Relaxed structures from a DFT study of atomic I adsorbed on Ir(111) precovered with 5.8 I per nm²

They can include metastable forms and reference structures, such as a clean host or a free molecule. Learned potentials proposed many of the starting structures, and made any amorphous part.

A slab (I7Ir96), relaxed in rev-vdW-DF2 with the first 64 atoms held:
103
Lattice="10.9144 0 0 -5.4572 9.4522 0 0 0 27.5" pbc="T T F"
Ir 1.364 0.788 6
Ir 4.093 0.788 6
Ir 6.822 0.788 6
Ir 9.55 0.788 6
Ir 0 3.151 6
Ir 2.729 3.151 6
Ir 5.457 3.151 6
Ir 8.186 3.151 6
Ir -1.364 5.514 6
Ir 1.364 5.514 6
Ir 4.093 5.514 6
Ir 6.822 5.514 6
Ir -2.729 7.877 6
Ir 0 7.877 6
Ir 2.729 7.877 6
Ir 5.457 7.877 6
Ir 0 0 8.228
Ir 2.729 0 8.228
Ir 5.457 0 8.228
Ir 8.186 0 8.228
Ir -1.364 2.363 8.228
Ir 1.364 2.363 8.228
Ir 4.093 2.363 8.228
Ir 6.822 2.363 8.228
Ir -2.729 4.726 8.228
Ir 0 4.726 8.228
Ir 2.729 4.726 8.228
Ir 5.457 4.726 8.228
Ir -4.093 7.089 8.228
Ir -1.364 7.089 8.228
Ir 1.364 7.089 8.228
Ir 4.093 7.089 8.228
Ir 0 1.575 10.456
Ir 2.729 1.575 10.456
Ir 5.457 1.575 10.456
Ir 8.186 1.575 10.456
Ir -1.364 3.938 10.456
Ir 1.364 3.938 10.456
Ir 4.093 3.938 10.456
Ir 6.822 3.938 10.456
Ir -2.729 6.301 10.456
Ir 0 6.301 10.456
Ir 2.729 6.301 10.456
Ir 5.457 6.301 10.456
Ir -4.093 8.665 10.456
Ir -1.364 8.665 10.456
Ir 1.364 8.665 10.456
Ir 4.093 8.665 10.456
Ir 1.364 0.788 12.684
Ir 4.093 0.788 12.684
Ir 6.822 0.788 12.684
Ir 9.55 0.788 12.684
Ir 0 3.151 12.684
Ir 2.729 3.151 12.684
Ir 5.457 3.151 12.684
Ir 8.186 3.151 12.684
Ir -1.364 5.514 12.684
Ir 1.364 5.514 12.684
Ir 4.093 5.514 12.684
Ir 6.822 5.514 12.684
Ir -2.729 7.877 12.684
Ir 0 7.877 12.684
Ir 2.729 7.877 12.684
Ir 5.457 7.877 12.684
Ir 0.009 0.004 14.943
Ir 2.727 0.009 14.908
Ir 1.355 2.358 14.911
Ir 4.106 2.355 14.902
Ir 6.828 2.364 14.895
Ir 9.551 2.355 14.932
Ir -2.721 4.731 14.881
Ir 0.013 4.716 14.94
Ir 2.727 4.727 14.893
Ir 5.455 4.725 14.915
Ir -4.082 7.088 14.91
Ir -1.355 7.076 14.928
Ir 1.366 7.088 14.929
Ir 4.1 7.089 14.88
Ir -0.01 9.431 14.905
Ir 2.743 9.446 14.898
Ir 2.74 1.565 17.069
Ir 5.448 1.576 17.068
Ir 8.207 1.569 17.074
Ir -1.352 3.927 17.091
Ir 1.355 3.945 17.085
Ir 4.132 3.94 17.074
Ir 6.813 3.925 17.083
Ir -2.718 6.272 17.075
Ir 2.738 6.301 17.082
Ir 5.471 6.287 17.08
Ir 1.358 8.633 17.074
Ir -4.076 8.675 17.102
Ir -1.36 8.659 17.102
Ir 4.11 8.655 17.082
Ir -0.011 1.571 17.198
Ir 0.028 6.29 17.199
I 6.756 0.784 19.314
I 2.839 3.236 19.306
I 8.077 4.632 19.333
I 4.191 7.081 19.348
I -2.722 8.647 19.457
I -0.271 1.559 19.869
I 0.3 6.302 19.869

A slab (I7Ir96), relaxed in rev-vdW-DF2 with the first 64 atoms held:
103
Lattice="10.9144 0 0 -5.4572 9.4522 0 0 0 27.5" pbc="T T F"
Ir 1.364 0.788 6
Ir 4.093 0.788 6
Ir 6.822 0.788 6
Ir 9.55 0.788 6
Ir 0 3.151 6
Ir 2.729 3.151 6
Ir 5.457 3.151 6
Ir 8.186 3.151 6
Ir -1.364 5.514 6
Ir 1.364 5.514 6
Ir 4.093 5.514 6
Ir 6.822 5.514 6
Ir -2.729 7.877 6
Ir 0 7.877 6
Ir 2.729 7.877 6
Ir 5.457 7.877 6
Ir 0 0 8.228
Ir 2.729 0 8.228
Ir 5.457 0 8.228
Ir 8.186 0 8.228
Ir -1.364 2.363 8.228
Ir 1.364 2.363 8.228
Ir 4.093 2.363 8.228
Ir 6.822 2.363 8.228
Ir -2.729 4.726 8.228
Ir 0 4.726 8.228
Ir 2.729 4.726 8.228
Ir 5.457 4.726 8.228
Ir -4.093 7.089 8.228
Ir -1.364 7.089 8.228
Ir 1.364 7.089 8.228
Ir 4.093 7.089 8.228
Ir 0 1.575 10.456
Ir 2.729 1.575 10.456
Ir 5.457 1.575 10.456
Ir 8.186 1.575 10.456
Ir -1.364 3.938 10.456
Ir 1.364 3.938 10.456
Ir 4.093 3.938 10.456
Ir 6.822 3.938 10.456
Ir -2.729 6.301 10.456
Ir 0 6.301 10.456
Ir 2.729 6.301 10.456
Ir 5.457 6.301 10.456
Ir -4.093 8.665 10.456
Ir -1.364 8.665 10.456
Ir 1.364 8.665 10.456
Ir 4.093 8.665 10.456
Ir 1.364 0.788 12.684
Ir 4.093 0.788 12.684
Ir 6.822 0.788 12.684
Ir 9.55 0.788 12.684
Ir 0 3.151 12.684
Ir 2.729 3.151 12.684
Ir 5.457 3.151 12.684
Ir 8.186 3.151 12.684
Ir -1.364 5.514 12.684
Ir 1.364 5.514 12.684
Ir 4.093 5.514 12.684
Ir 6.822 5.514 12.684
Ir -2.729 7.877 12.684
Ir 0 7.877 12.684
Ir 2.729 7.877 12.684
Ir 5.457 7.877 12.684
Ir 2.736 0.008 14.944
Ir 8.189 0.005 14.9
Ir 4.107 2.348 14.913
Ir -1.366 2.365 14.879
Ir 1.367 2.352 14.891
Ir 6.819 2.365 14.936
Ir -2.727 4.727 14.912
Ir 0.006 4.722 14.918
Ir 2.734 4.731 14.902
Ir 5.454 4.714 14.908
Ir -4.081 7.098 14.926
Ir -1.369 7.088 14.881
Ir 1.365 7.087 14.89
Ir 4.118 7.083 14.907
Ir -5.452 9.449 14.929
Ir 0.013 9.449 14.936
Ir 0.006 1.569 17.077
Ir 2.735 1.551 17.087
Ir 8.196 1.578 17.085
Ir -1.351 3.943 17.081
Ir 4.106 3.938 17.074
Ir 6.815 3.932 17.097
Ir 1.352 3.957 17.071
Ir -2.699 6.312 17.079
Ir 0.027 6.282 17.083
Ir 2.743 6.275 17.072
Ir 5.469 6.291 17.096
Ir -1.352 8.662 17.092
Ir 1.367 8.669 17.07
Ir 4.132 8.66 17.074
Ir 5.482 1.554 17.194
Ir -4.088 8.677 17.203
I -1.387 2.446 19.346
I 2.608 3.185 19.306
I -1.202 7.034 19.338
I 2.77 7.807 19.313
I 6.165 5.126 19.452
I 5.639 1.334 19.867
I -4.235 8.899 19.874

A slab (I7Ir96), relaxed in rev-vdW-DF2 with the first 64 atoms held:
103
Lattice="10.9144 0 0 -5.4572 9.4522 0 0 0 27.5" pbc="T T F"
Ir 1.364 0.788 6
Ir 4.093 0.788 6
Ir 6.822 0.788 6
Ir 9.55 0.788 6
Ir 0 3.151 6
Ir 2.729 3.151 6
Ir 5.457 3.151 6
Ir 8.186 3.151 6
Ir -1.364 5.514 6
Ir 1.364 5.514 6
Ir 4.093 5.514 6
Ir 6.822 5.514 6
Ir -2.729 7.877 6
Ir 0 7.877 6
Ir 2.729 7.877 6
Ir 5.457 7.877 6
Ir 0 0 8.228
Ir 2.729 0 8.228
Ir 5.457 0 8.228
Ir 8.186 0 8.228
Ir -1.364 2.363 8.228
Ir 1.364 2.363 8.228
Ir 4.093 2.363 8.228
Ir 6.822 2.363 8.228
Ir -2.729 4.726 8.228
Ir 0 4.726 8.228
Ir 2.729 4.726 8.228
Ir 5.457 4.726 8.228
Ir -4.093 7.089 8.228
Ir -1.364 7.089 8.228
Ir 1.364 7.089 8.228
Ir 4.093 7.089 8.228
Ir 0 1.575 10.456
Ir 2.729 1.575 10.456
Ir 5.457 1.575 10.456
Ir 8.186 1.575 10.456
Ir -1.364 3.938 10.456
Ir 1.364 3.938 10.456
Ir 4.093 3.938 10.456
Ir 6.822 3.938 10.456
Ir -2.729 6.301 10.456
Ir 0 6.301 10.456
Ir 2.729 6.301 10.456
Ir 5.457 6.301 10.456
Ir -4.093 8.665 10.456
Ir -1.364 8.665 10.456
Ir 1.364 8.665 10.456
Ir 4.093 8.665 10.456
Ir 1.364 0.788 12.684
Ir 4.093 0.788 12.684
Ir 6.822 0.788 12.684
Ir 9.55 0.788 12.684
Ir 0 3.151 12.684
Ir 2.729 3.151 12.684
Ir 5.457 3.151 12.684
Ir 8.186 3.151 12.684
Ir -1.364 5.514 12.684
Ir 1.364 5.514 12.684
Ir 4.093 5.514 12.684
Ir 6.822 5.514 12.684
Ir -2.729 7.877 12.684
Ir 0 7.877 12.684
Ir 2.729 7.877 12.684
Ir 5.457 7.877 12.684
Ir 2.732 0.005 14.9
Ir 8.193 0.008 14.944
Ir -1.35 2.347 14.913
Ir 1.362 2.364 14.936
Ir 4.091 2.364 14.879
Ir 6.824 2.352 14.891
Ir -2.723 4.731 14.902
Ir -0.003 4.714 14.908
Ir 2.731 4.727 14.911
Ir 5.463 4.722 14.917
Ir -1.339 7.083 14.907
Ir 1.376 7.098 14.926
Ir 4.088 7.088 14.88
Ir 6.821 7.087 14.89
Ir -5.444 9.449 14.936
Ir 0.005 9.448 14.929
Ir 2.739 1.578 17.086
Ir 5.463 1.569 17.078
Ir 8.192 1.551 17.087
Ir -1.351 3.938 17.074
Ir 1.357 3.932 17.097
Ir 4.106 3.942 17.081
Ir 6.809 3.956 17.07
Ir -2.715 6.275 17.073
Ir 0.012 6.291 17.097
Ir 2.759 6.312 17.078
Ir 5.484 6.282 17.083
Ir -4.09 8.669 17.07
Ir -1.325 8.66 17.075
Ir 4.105 8.662 17.092
Ir 0.024 1.553 17.194
Ir 1.37 8.677 17.204
I 4.069 2.447 19.346
I 8.062 3.185 19.307
I 4.253 7.032 19.338
I -2.688 7.807 19.314
I 0.711 5.126 19.452
I 0.178 1.334 19.866
I 1.219 8.902 19.875

A slab (I7Ir96), relaxed in rev-vdW-DF2 with the first 64 atoms held:
103
Lattice="10.9144 0 0 -5.4572 9.4522 0 0 0 27.5" pbc="T T F"
Ir 1.364 0.788 6
Ir 4.093 0.788 6
Ir 6.822 0.788 6
Ir 9.55 0.788 6
Ir 0 3.151 6
Ir 2.729 3.151 6
Ir 5.457 3.151 6
Ir 8.186 3.151 6
Ir -1.364 5.514 6
Ir 1.364 5.514 6
Ir 4.093 5.514 6
Ir 6.822 5.514 6
Ir -2.729 7.877 6
Ir 0 7.877 6
Ir 2.729 7.877 6
Ir 5.457 7.877 6
Ir 0 0 8.228
Ir 2.729 0 8.228
Ir 5.457 0 8.228
Ir 8.186 0 8.228
Ir -1.364 2.363 8.228
Ir 1.364 2.363 8.228
Ir 4.093 2.363 8.228
Ir 6.822 2.363 8.228
Ir -2.729 4.726 8.228
Ir 0 4.726 8.228
Ir 2.729 4.726 8.228
Ir 5.457 4.726 8.228
Ir -4.093 7.089 8.228
Ir -1.364 7.089 8.228
Ir 1.364 7.089 8.228
Ir 4.093 7.089 8.228
Ir 0 1.575 10.456
Ir 2.729 1.575 10.456
Ir 5.457 1.575 10.456
Ir 8.186 1.575 10.456
Ir -1.364 3.938 10.456
Ir 1.364 3.938 10.456
Ir 4.093 3.938 10.456
Ir 6.822 3.938 10.456
Ir -2.729 6.301 10.456
Ir 0 6.301 10.456
Ir 2.729 6.301 10.456
Ir 5.457 6.301 10.456
Ir -4.093 8.665 10.456
Ir -1.364 8.665 10.456
Ir 1.364 8.665 10.456
Ir 4.093 8.665 10.456
Ir 1.364 0.788 12.684
Ir 4.093 0.788 12.684
Ir 6.822 0.788 12.684
Ir 9.55 0.788 12.684
Ir 0 3.151 12.684
Ir 2.729 3.151 12.684
Ir 5.457 3.151 12.684
Ir 8.186 3.151 12.684
Ir -1.364 5.514 12.684
Ir 1.364 5.514 12.684
Ir 4.093 5.514 12.684
Ir 6.822 5.514 12.684
Ir -2.729 7.877 12.684
Ir 0 7.877 12.684
Ir 2.729 7.877 12.684
Ir 5.457 7.877 12.684
Ir 2.726 0.002 14.936
Ir 5.455 0.001 14.879
Ir -1.359 2.368 14.902
Ir 1.361 2.351 14.908
Ir 4.095 2.364 14.912
Ir 6.828 2.359 14.918
Ir 0.025 4.72 14.907
Ir 2.74 4.735 14.926
Ir 5.452 4.725 14.881
Ir 8.186 4.724 14.89
Ir -4.08 7.086 14.936
Ir -1.361 7.094 14.9
Ir 1.369 7.085 14.929
Ir 4.1 7.097 14.944
Ir -5.443 9.436 14.913
Ir 2.731 9.441 14.891
Ir 0.013 1.575 17.073
Ir 2.722 1.569 17.097
Ir 5.471 1.579 17.081
Ir 8.173 1.593 17.07
Ir -1.35 3.912 17.072
Ir 1.376 3.928 17.096
Ir 4.123 3.949 17.079
Ir 6.848 3.919 17.083
Ir -2.726 6.306 17.07
Ir 0.039 6.297 17.074
Ir 5.469 6.299 17.092
Ir 4.1 8.64 17.087
Ir -1.354 8.667 17.085
Ir 1.37 8.658 17.078
Ir 2.734 6.314 17.204
Ir -4.069 8.643 17.194
I 5.434 0.083 19.346
I 9.427 0.823 19.307
I 5.617 4.67 19.338
I -1.324 5.444 19.313
I 2.071 2.763 19.451
I 2.583 6.538 19.875
I -3.916 8.424 19.867

A slab (I7Ir96), relaxed in rev-vdW-DF2 with the first 64 atoms held:
103
Lattice="10.9144 0 0 -5.4572 9.4522 0 0 0 27.5" pbc="T T F"
Ir 1.364 0.788 6
Ir 4.093 0.788 6
Ir 6.822 0.788 6
Ir 9.55 0.788 6
Ir 0 3.151 6
Ir 2.729 3.151 6
Ir 5.457 3.151 6
Ir 8.186 3.151 6
Ir -1.364 5.514 6
Ir 1.364 5.514 6
Ir 4.093 5.514 6
Ir 6.822 5.514 6
Ir -2.729 7.877 6
Ir 0 7.877 6
Ir 2.729 7.877 6
Ir 5.457 7.877 6
Ir 0 0 8.228
Ir 2.729 0 8.228
Ir 5.457 0 8.228
Ir 8.186 0 8.228
Ir -1.364 2.363 8.228
Ir 1.364 2.363 8.228
Ir 4.093 2.363 8.228
Ir 6.822 2.363 8.228
Ir -2.729 4.726 8.228
Ir 0 4.726 8.228
Ir 2.729 4.726 8.228
Ir 5.457 4.726 8.228
Ir -4.093 7.089 8.228
Ir -1.364 7.089 8.228
Ir 1.364 7.089 8.228
Ir 4.093 7.089 8.228
Ir 0 1.575 10.456
Ir 2.729 1.575 10.456
Ir 5.457 1.575 10.456
Ir 8.186 1.575 10.456
Ir -1.364 3.938 10.456
Ir 1.364 3.938 10.456
Ir 4.093 3.938 10.456
Ir 6.822 3.938 10.456
Ir -2.729 6.301 10.456
Ir 0 6.301 10.456
Ir 2.729 6.301 10.456
Ir 5.457 6.301 10.456
Ir -4.093 8.665 10.456
Ir -1.364 8.665 10.456
Ir 1.364 8.665 10.456
Ir 4.093 8.665 10.456
Ir 1.364 0.788 12.684
Ir 4.093 0.788 12.684
Ir 6.822 0.788 12.684
Ir 9.55 0.788 12.684
Ir 0 3.151 12.684
Ir 2.729 3.151 12.684
Ir 5.457 3.151 12.684
Ir 8.186 3.151 12.684
Ir -1.364 5.514 12.684
Ir 1.364 5.514 12.684
Ir 4.093 5.514 12.684
Ir 6.822 5.514 12.684
Ir -2.729 7.877 12.684
Ir 0 7.877 12.684
Ir 2.729 7.877 12.684
Ir 5.457 7.877 12.684
Ir 0.009 0.004 14.944
Ir 2.727 0.009 14.908
Ir 1.355 2.358 14.911
Ir 4.106 2.355 14.902
Ir 6.828 2.364 14.895
Ir 9.551 2.355 14.932
Ir -2.721 4.731 14.881
Ir 0.013 4.716 14.94
Ir 2.727 4.727 14.893
Ir 5.455 4.725 14.916
Ir -4.082 7.088 14.91
Ir -1.355 7.077 14.928
Ir 1.366 7.088 14.929
Ir 4.1 7.089 14.88
Ir -0.01 9.431 14.905
Ir 2.743 9.446 14.898
Ir 2.74 1.564 17.069
Ir 5.448 1.576 17.069
Ir 8.207 1.569 17.075
Ir -1.352 3.927 17.091
Ir 1.355 3.946 17.084
Ir 4.132 3.94 17.074
Ir 6.812 3.925 17.084
Ir -2.718 6.272 17.075
Ir 2.738 6.301 17.082
Ir 5.471 6.287 17.08
Ir 1.358 8.633 17.074
Ir -4.076 8.675 17.101
Ir -1.36 8.659 17.103
Ir 4.11 8.655 17.082
Ir -0.011 1.571 17.198
Ir 0.027 6.29 17.199
I 6.755 0.784 19.315
I 2.836 3.24 19.306
I 8.077 4.633 19.333
I 4.191 7.082 19.348
I -2.726 8.641 19.457
I -0.27 1.557 19.87
I 0.3 6.305 19.869
